Simulation summary

compound & space group & theory & heat of formation [eV/atom] \\
\hline
PbHgSe2 & P-6m2, #187 & rev-vdW-DF2 & -0.10 \\